First-principles data

SnHf2S2Se4 [C2] / r²SCAN+rVV10 / a: 6.455 Å / b-axis length: 11.26 Å / cell parameter along the c axis: 6.206 Å / density: 6.300 g/cm³ / mean nearest-neighbour (NN) spacing: 2.606 Å / angle between the a and c axes of the conventional cell: 90.06 °
F3MgTl fluoroperovskite, under 4 GPa / DFT (r2SCAN) / a: 4.020 Å / density: 7.305 g/cm³ / mean nearest-neighbour (NN) spacing: 2.176 Å / shortest F–neighbor distance in the first coordination shell: 2.010 Å / d_max from F to its first coordination shell: 2.010 Å / change in cell volume: -4.391 %
HfZrZnIn [I4/mmm], at 5 GPa / DFT (r2SCAN) / a: 4.268 Å / cell parameter along the c axis: 16.67 Å / density: 9.841 g/cm³ / mean nearest-neighbour (NN) spacing: 2.887 Å / shortest In–neighbor distance in the first coordination shell: 3.018 Å / d_max from In to its first coordination shell: 3.142 Å
LaAu2Si2 [Fmmm] / DFT (r2SCAN) / a: 6.185 Å / b-axis length: 6.192 Å / cell parameter along the c axis: 10.23 Å / density: 9.986 g/cm³ / mean nearest-neighbour (NN) spacing: 2.641 Å / average distance d_avg from Au to the 4 nearest atoms: 2.585 Å
In2O3S3Si2 [P1], uniaxially strained by -1% along [001] / hybrid DFT (HSE06) / a: 5.544 Å / b-axis length: 5.735 Å / cell parameter along the c axis: 6.091 Å / density: 4.163 g/cm³ / mean nearest-neighbour (NN) spacing: 1.909 Å / shortest Si–neighbor distance in the first coordination shell: 1.627 Å
Mn2FeAl3 [P4/mmm] / DFT (PBEsol) / a: 2.833 Å / cell parameter along the c axis: 9.085 Å / density: 5.618 g/cm³ / mean nearest-neighbour (NN) spacing: 2.486 Å
Sc3AlN4 [I4/mmm], at 5 GPa / DFT (r2SCAN) / a: 4.406 Å / cell parameter along the c axis: 8.688 Å / density: 4.290 g/cm³ / mean nearest-neighbour (NN) spacing: 2.137 Å / shortest N–neighbor distance in the first coordination shell: 2.069 Å / d_max from N to its first coordination shell: 2.275 Å
S3Se2TeZr3 [P3m1], under biaxial strain of -1.6% in the (0001) plane / r²SCAN+D3(BJ) / a: 3.692 Å / cell parameter along the c axis: 18.55 Å / density: 4.970 g/cm³ / mean nearest-neighbour (NN) spacing: 2.630 Å / shortest Se–neighbor distance in the first coordination shell: 2.644 Å / d_max from Se to its first coordination shell: 2.688 Å